We ran DFT (PBEsol) on LaPtPb2Si in I4mm (+2.4% uniaxial strain along [110], other dimensions held) and found that its mean density of states in a window of roughly ±0.2 eV centred on E_F is 0.321 states/eV per atom, its strain energy is 4.783 meV/atom and its applied uniaxial stress (σ > 0 for tension) is 2.493 GPa.

When Ag2Al3Cu4Pt in P3m1 is calculated with DFT (r2SCAN), the mean density of states in a window of roughly ±0.2 eV centred on E_F is 0.336 states/eV per atom.

We ran DFT (r2SCAN) on Ba4AgAu2Bi in R-3m (on the lattice of Ca4AgAu2Bi) and found that its mean density of states in a window of roughly ±0.2 eV centred on E_F is 0.449 states/eV per atom.

We ran BEEF-vdW on Ga2Hg2Sr in P4/nmm and found that its mean density of states in a window of roughly ±0.2 eV centred on E_F is 0.377 states/eV per atom.